Computed values

DFT-r2SCAN run on rhombohedral Li₂Cu₃Zn (R3̄m, #166), (112̄3)-oriented surface finished: electron work function = 3.86 eV
DFT-r2SCAN run on ScPtAl5 (P4/mmm), (112) surface finished: electron work function = 4.54 eV
r²SCAN+rVV10 run on tetragonal Y₄As₂O (I4/mmm, #139), (103)-oriented surface finished: electron work function = 3.00 eV
DFT-r2SCAN run on Zr5Hg3 (I4/mcm), (301) surface finished: electron work function = 3.76 eV
RPBE run on In3Te2 (R-3m), (0001) surface finished: electron work function = 3.97 eV
DFT-r2SCAN run on tetragonal MnCuAl₂ (I4/mmm, #139), (213)-oriented surface finished: electron work function = 4.41 eV
DFT-r2SCAN run on Zr3InN (Cmcm), (130) surface finished: electron work function = 3.74 eV
DFT-r2SCAN run on orthorhombic Ba₃Pt₄Bi₄ (Immm, #71), (015)-oriented surface finished: electron work function = 3.52 eV